Simulation summary

Compound, Space group, Functional, Heat of formation [eV atom⁻¹]
monoclinic Pb6Se5, C2/m, r2SCAN+rVV10, -0.50
orthorhombic Gd3SbO7, Cmcm, r2SCAN meta-GGA, -3.16
tetragonal Y2Ti2O5S2, I4/mmm, r2SCAN meta-GGA, -3.20
tetragonal TbBi2O4Br, P4/mmm, r2SCAN meta-GGA, -2.18
Zr3GaC2, P63/mmc, r2SCAN meta-GGA, -0.92
rhombohedral Cs4KLiFe2F12, R-3m, r2SCAN+U, -2.97
InGeTe3, P-31m, r2SCAN+rVV10, -0.27
Mn2PS6, P-31m, r2SCAN+rVV10, -0.61